First-principles data

## p(2×2)-reconstructed clean Si(100) with buckled dimers, one impact of a neutral 25 eV N atom, normal impact, in-plane distance from the aim point 1.79 Å for outermost-layer Si and 0.84 Å for Si at depth 1.4 Å, sample at 0 K, depths referenced to the topmost host atom, negative outward
r2SCAN molecular dynamics results
remark: one trajectory, not a mean
ΔE_pot(t = 20.1 fs): 6.65 eV
ΔE_pot(t = 20.7 fs): 6.18 eV
ΔE_pot(t = 37.9 fs): 3.73 eV
ΔE_pot(t = 80 fs): 13.47 eV
ΔE_pot(t = 183.1 fs): 13.92 eV
ΔE_pot(t = 318.1 fs): 11.00 eV

## H interstitial in amorphous Sn-Zn-O (Sn:Zn = 2:1), charge state q = -1, hydroxyl with r(O–Sn) = 2.02, 2.11 Å and r(H···O) = 1.44 Å to the next O
DFT-r2SCAN results
remark: a learned potential made the glass; this method's wavenumbers just missed their lab check
O-H stretching frequency in the harmonic approximation: 2648 cm^-1
O–H bond length: 1.017 Å
Bader charge of the hydrogen atom: 0.63 e

## low-cristobalite SiO2(101) (single-silanol coverage: 4.9 nm⁻²), band of the O-H stretch of weakly hydrogen-bonded OH bonded to Si (the higher in wavenumber of 2 such; one mode per cell) at the reacting site after the step O-SiMe3* + MoO2Cl2 → O-MoO2Cl* + SiMe3Cl (earlier: SiMe3(NMe2) binds at O-H and loses NMe2 as HNMe2), A_cell = 1.6 nm²
DFT-PBEsol results
remark: such values missed their lab check in r2SCAN+rVV10; the product may have lower forms
harmonic frequency: 3594 cm^-1

## an extra Ru atom in amorphous Y2O3, charge +2, Fermi level at mid-gap, mean over cells' lowest sites
HSE06 on r2SCAN geometries results
remark: not checked against measurements; a learned potential made the glass; the glass settled further in some cells
solution energy relative to an isolated Ru atom: -3.83 eV